Calculated properties

compound & symmetry & case & functional & calculated energy gap [eV] \\
\hline
GaIn2LuN4 & P3m1, no. 156 & - & DFT-PBEsol & 0.70 \\
MgBeGe2P4 & I-4 & +2% biaxial strain in the (110) plane & DFT-HSE06 & 1.72 \\